Computed values

[MACE-MPA-0+D3(BJ) (machine-learned potential)] Pb₂HfTiO₆ (space group #107): E_f = -2.64 eV per atom
[PBEsol] C14 NbCr₂: DOS within ~0.4 eV of E_F = 1.080 states/eV per atom
[PET-MAD-S 1.6 (machine-learned potential)] half-Heusler HfPtGe (space group #216) (remark: without LO-TO splitting): highest Γ-point phonon frequency = 190 cm⁻¹
[PBEsol] Rh5B4 (space group P63/mmc), at 10 GPa (remark: doubtful): DOS within ~0.4 eV of E_F = 0.311 states/eV per atom